Calculated properties

* β-Si3N4(0001) surface with 6.0 NH2 groups and 6.0 NH groups per nm², etch step (*N)2SiF2 + HF(g) + iPrOH(g) → (*N)SiF3 + *NH + CH3(CH(CH3)(OH))(g) (HF breaking the Si-N back bond, with iPrOH as the proton's relay; once the site has reacted with 1 HF; the site also has a dative bond to *NH2), A_cell = 1.50 nm²: r2SCAN+rVV10 computed E_gap (thin slab, incl. surface states, before reaction) 3.88 eV, computed post-step slab gap (thin slab, incl. surface states, free of gaseous products) 3.95 eV